DFT results

ZnMe2 adsorbed on α-quartz SiO2(0001) with 9.7 geminal silanols per nm², coverage 0.70 per nm², intact by RPBE-D3//r²SCAN+rVV10 (remark: the same calculation in r2SCAN+rVV10 missed its lab check) -> adsorption energy (negative if bound) -0.36 eV
aqueous cleavage of the B-N bond of B(OH)2-NHB(NH2)2 (a cluster model of boron nitride) by water (helped by H3PO4), extra explicit waters: 3, etchant: 1 M, mechanism: associative by ωB97M-V/SMD//B3LYP-D4 (remark: this method missed its lab check; in ωB97M-V/SMD it lies below a neighboring minimum, so is no barrier from that side) -> Gibbs energy of the second transition state relative to the separated reactants (H transfer, 25 °C) 19.3 kJ/mol
the reaction MoO(NH2)Cl2* → MoO(NH)Cl2* + H* on Mo/N-terminated β-Mo2N(001) by RPBE//rev-vdW-DF2 -> activation barrier from the adsorbed reactant 1.44 eV
CSi (space group No. 216), ISF lying in the (111) plane, 2% biaxial compressive strain in the plane by PBEsol on r²SCAN geometries -> step in an electron's potential energy across the fault (going towards the cation face) 0.205 eV
O vacancy near the Al2O3/4H-SiC(0001) interface, interface 2 between 4H-SiC (C face, (000-1)) and amorphous Al2O3, 4.3 Å into the Al2O3, 3 Al nearest neighbours by TASK (remark: one site in one model; a metastable level in HSE06; the same calculation in HSE06 missed its lab check) -> transition level above valence band of 4H-SiC (+1/0) 1.36 eV
Si(001)/SiO2 interface, model 2, Si dangling bond (backed by three Si, a model of the Pb1 centre) near the interface, 1.1 Å into the Si from interface 2, total charge -1, reaction: Si-H + H in a bond of the channel → bare Si + H2 by HISS (remark: one path at one site in one model; the bonds that change differ from those named; the same calculation in HSE06 missed its lab check) -> energy of the initial state relative to the neutral dangling bond alone, H2 in the gas and an electron at the conduction edge of Si 0.31 eV, energy of the transition state relative to the neutral dangling bond alone, H2 in the gas and an electron at the conduction edge of Si 1.14 eV, energy of the final state relative to the neutral dangling bond alone, H2 in the gas and an electron at the conduction edge of Si 0.31 eV
process H2O + Sn(OH)2(CH3)(OSn(OH)3) → Sn(OH)3(CH3) + Sn(OH)4 in the aqueous phase, 1 molar in pure water, molecules treated as undissociated, explicit solvent omitted by DLPNO-CCSD(T)/CBS//B3LYP-D4 plus ωB97M-V/SMD solvation (remark: checked against only a few measurements) -> Gibbs energy of reaction at 25 °C -2.0 kJ/mol
H2S on clean Cu(111), undissociated, 1.14 molecules/nm² by vdW-DF2 (remark: the same calculation in r2SCAN+rVV10 missed its lab check) -> adsorption energy (negative if bound) -0.26 eV
Ga2O3 (space group No. 12), β-Ga₂O₃ prototype, setting b < c < a, β = 104°, tensile axis ∥ [100], other σij = 0 by PBEsol (remark: not checked against measurements) -> engineering tensile strain at the peak stress 10.4 %
ZrO2:Cd (Pca2₁, 3.12% cation-site substitution, 1.56% of O sites vacant for charge balance), stress-free, single Zr31CdO63 special quasirandom structure, collective polarization reversal through the Pbcm intermediate with oxygen crossing the cation planes by r²SCAN+rVV10 -> volume per cation site (at the transition state) 33.23 Å³, calculated band gap (at the transition state) 3.2 eV
AlN, antisite Al on the N sublattice (AlN), charge state -2 by r²SCAN (remark: such values missed their lab check) -> initial-state N 1s binding-energy shift from the perfect crystal (mean over 4 atoms 3.2 Å from the defect's centre, the lower in value of 2 sorts there) -1.13 eV, initial-state N 1s binding-energy shift from the perfect crystal (one atom 3.2 Å from the defect's centre, the higher in value of 2 sorts there) -1.08 eV, initial-state N 1s binding-energy shift from the perfect crystal (mean over 4 atoms 3.3 Å from the defect's centre, the lower in value of 2 sorts there) -1.15 eV, initial-state N 1s binding-energy shift from the perfect crystal (mean over 3 atoms 3.3 Å from the defect's centre, the higher in value of 2 sorts there) -1.07 eV
threefold-coordinated N with a dangling bond (bonded to three Ga) near the Al2O3/GaN(0001) interface, 1.0 Å into the GaN from interface 2, the N face, (000-1), of GaN against Al2O3, total charge 0, reaction: N• + H2 → N-H + H by HSE06 (remark: one path at one site in one model; not checked against measurements) -> energy of the transition state relative to the neutral dangling bond alone and H2 in the gas 0.56 eV, energy of the final state relative to the neutral dangling bond alone and H2 in the gas 0.01 eV, reaction energy from separated reactants to separated products -0.28 eV
Ru (space group No. 194), P substituting for Ru at the (10-12) coherent twin boundary by r²SCAN -> Bader charge of P (on the tighter site in the fault plane) -0.33 e, distance from P to its nearest atom (on the tighter site in the fault plane) 2.466 Å, Bader charge of P (far from the fault) -0.38 e, distance from P to its nearest atom (far from the fault) 2.6 Å, relaxation volume (far from the fault) -1.3 Å³
m-HfO2, substitutional Cu impurity at the Hf site (CuHf), charge 0, spin 1/2, about C1 symmetry, nucleus: Hf with 7 O at 2.04 to 2.25 Å, 3.49 Å from the atom with the most spin by HSE06 (remark: a lower, rearranged state exists) -> net spin on the atom (in its Voronoi cell) -0.001 electrons, net d spin on the atom (in its PAW sphere) -0.001 electrons
amorphous indium-zinc oxide (2:1 In:Zn), O atom (bonded to 3 In; 3.47 Å from the defect) at interstitial H (charge -1; as H on metal; nearest metals In at 1.9 Å, In at 1.9 Å, In at 3.0 Å, In at 3.1 Å and In at 3.4 Å) by r²SCAN (remark: such values missed their lab check; a learned potential made the glass; the structure isn't a minimum in HSE06; usually not the lowest form at this charge) -> quadrupole coupling C_Q of ¹⁷O 5.41 MHz, field-gradient asymmetry η 0.31
reaction cyclo[CH2CH2CHCHCH]* → CpH* + H* on N-terminated ε-TaN(10-11) by RPBE//rev-vdW-DF2 (remark: the barrier may be too low, as DFT didn't follow the whole path) -> activation barrier from the adsorbed reactant 0.84 eV
amorphous Al2O3 with 7.2 OH/nm², isopropoxodimethylaluminium adsorbed on a full inhibitor layer of acetylacetone (enol) (bound by Hacac + OH* → C5H7O2* + H2O; 3.6 per nm²), less one molecule per cell,, 1.11 nm² surface unit cell by transition-state theory on rev-vdW-DF2//r²SCAN+rVV10 (remark: not checked against measurements; a better pose may have been missed; one patch of a glass that a learned potential made; the slab has a lower form; with estimated vibrations) -> Arrhenius activation energy of molecular desorption (250 °C) 0.94 eV, log10 of the rate constant of molecular desorption in s⁻¹ (150 °C) 9.4, log10 of the rate constant of molecular desorption in s⁻¹ (250 °C) 11.6, log10 of the rate constant of molecular desorption in s⁻¹ (350 °C) 13.0
freestanding (011)-oriented Hf0.5Zr0.5O2 thin film 8 cation layers thick, cut from the ferroelectric orthorhombic Pca2_1 phase, polar axis c, Hf and Zr in alternate planes, at +3% biaxial strain, with 1 × (OH⁻ added on the positive face and H⁺ added on the negative face) per 40 Å² cell by r²SCAN+rVV10 (remark: not checked against measurements) -> polar displacement in the film's middle as a share of the bulk's (along the bulk's direction) 110 %, polar displacement of the cations relative to the anions in the film's middle (in-plane magnitude) 0.197 Å, polar displacement of the cations relative to the anions in the film's middle (toward the positive face) 0.201 Å
clean (110) surface of tungsten, reaction HfCp(NMe2)3 → Hf(C5H5)(NMe2)2* + NMe2* (HfCp(NMe2)3 = (cyclopentadienyl)tris(dimethylamido)hafnium) at a full inhibitor layer of isopropanol (bound by iPrOH → C3H7O* + ½ H2; 4.0 per nm²), less one molecule per cell,, 1.48 nm² surface unit cell by optB88-vdW//r²SCAN+rVV10 (remark: not checked against measurements; an unconfirmed saddle; the inhibitors move aside, over an unknown barrier) -> transition-state energy (relative to the separated reactants) 1.77 eV, activation barrier (from the adsorbed state) 2.70 eV, shift of the transition-state energy by the inhibitor (inhibited less uninhibited surface, each at its best site) 4.00 eV
vacant O site near the interface of the HfO2/SiO2 stack on the (001) face of Si, 1.6 Å into the amorphous HfO2 from interface 2, the first interface of SiO2 with HfO2, at a site bonded to 3 Hf, Fermi level at the VBM of Si, against O2 molecules by r²SCAN (remark: one site in one model; not checked against measurements) -> formation energy (charge +1) 4.64 eV, formation energy (charge -1) 7.37 eV
low-density a-InGaZnO4 (ρ = 5.53 g/cm³), In atom (neighbours O at 2.09, 2.10, 2.12, 2.14 and 2.18 Å; nearest metal Zn at 2.94 Å; 5.31 Å from the defect) at an O vacancy holding one H (charge 0; as H on metal; the missing O was bonded to 3 In and 1 Zn; nearest metals In at 1.8 Å, Zn at 2.2 Å, In at 2.5 Å, In at 2.7 Å and In at 2.8 Å) by HSE06 on r²SCAN geometries (remark: not checked against measurements; a learned potential made the glass; it may ionize in a larger cell; this method's Ga and In couplings were 30 to 70% too small in two measured radicals; the isotropic part lacks core polarization; this form is never the stable one in HSE06) -> isotropic ¹¹⁵In hyperfine coupling 131 MHz, principal ¹¹⁵In hyperfine value (smallest in size) 127 MHz, principal ¹¹⁵In hyperfine value (middle in size) 127 MHz, principal ¹¹⁵In hyperfine value (largest in size) 140 MHz
mixed H/I-terminated Si(100)-(2×1), made from the one-H-per-dimer-atom surface by replacing 5.1 H per nm² with I, removal of one surface atom as SiI2(g), surface unit cell of 1.18 nm² by RPBE//r²SCAN+rVV10 (remark: not checked against measurements; an upper bound) -> removal energy (at the easiest site found, with any ligands taken from the surface) 3.86 eV
gaseous PdH2⁻, doublet, anion of: palladium dihydride by ωB97X-D3(BJ) -> Hirshfeld charge on the Pd atom -0.08 e, Hirshfeld charge on each H atom -0.46 e, Hirshfeld spin population on the Pd atom 0.92, Hirshfeld spin population on each H atom 0.04
gas-phase ion-pair formation e⁻ + Si(NMe2) → Si⁺ + NMe2⁻ + e⁻ by ωB97M-V//ωB97X-D3(BJ) (remark: not checked against measurements) -> thermochemical threshold energy at 0 K 11.36 eV